Simulation summary

With r²SCAN, we obtain for a substitutional boron impurity at the aluminum site (site 3 of 4) in Al4AsIn3P6 [#8] (sublattice concentration 1/12) a calculated maximum gap around the Fermi energy of 1.696 eV and a calculated HOMO-LUMO energy gap ΔEHL of 1.696 eV.
Calculations on BiGaO3 [#14] with HSE03 yield a calculated maximum gap around the Fermi energy of 3.950 eV and a calculated HOMO-LUMO energy gap ΔEHL of 3.950 eV.
Calculations on ordered Mg0.2Hg0.2Zn0.6Te [#160] with LMBJ yield a calculated maximum gap around the Fermi energy of 1.347 eV and a calculated HOMO-LUMO energy gap ΔEHL of 1.347 eV.
Calculations on a substitutional fluorine impurity at the oxygen site (2-fold site) in Ba5Cr5O14 [#164] (sublattice concentration 1/14) with PBEsol0 (remark: not the ground state) yield a calculated maximum gap around the Fermi energy of 2.846 eV, a calculated HOMO-LUMO energy gap ΔEHL of 2.846 eV, a net μ_spin per cell of 13 μB and a maximum local spin moment of 2.555 μB.
Calculations on AgC4N3 [Ima2] with HSE06+D3 yield a calculated maximum gap around the Fermi energy of 4.873 eV and a calculated HOMO-LUMO energy gap ΔEHL of 4.873 eV.
Calculations on a substitutional potassium impurity at the cesium site in CsH3Li2O3 [#11] (sublattice concentration 1/4) with PBEsol yield a calculated maximum gap around the Fermi energy of 4.615 eV and a calculated HOMO-LUMO energy gap ΔEHL of 4.615 eV.
Calculations on the neutral oxygen vacancy in Mn2O6Ti [#162] (27-atom host supercell) with HSEsol (remark: not the ground state) yield a calculated maximum gap around the Fermi energy of 2.033 eV, a calculated HOMO-LUMO energy gap ΔEHL of 2.033 eV, a net μ_spin per cell of 20 μB and a maximum local spin moment of 3.335 μB.
With HSE06, we obtain for Cd5PbS2Se4 [#8] a calculated maximum gap around the Fermi energy of 1.490 eV and a calculated HOMO-LUMO energy gap ΔEHL of 1.490 eV.
Calculations on the neutral rubidium vacancy in RbScTe2 [#194] (32-atom host supercell) with PBEsol yield a calculated maximum gap around the Fermi energy of 0.771 eV and a calculated HOMO-LUMO energy gap ΔEHL of 0.000 eV.
Calculations on a neutral Br-on-Cl antisite (site 4 of 6) in FrBrCl3 [P1] (30-atom cell) with HSE06 yield a calculated maximum gap around the Fermi energy of 3.689 eV and a calculated HOMO-LUMO energy gap ΔEHL of 3.689 eV.
With HISS, we obtain for ordered Cd0.375Zn0.625O [#156] a calculated maximum gap around the Fermi energy of 1.886 eV and a calculated HOMO-LUMO energy gap ΔEHL of 1.886 eV.
Calculations on a substitutional sulfur impurity at the fluorine site in F6Fr2NaRh [#225] (sublattice concentration 1/18) with r²SCAN+D3(BJ) (remark: doubtful) yield a calculated maximum gap around the Fermi energy of 1.205 eV.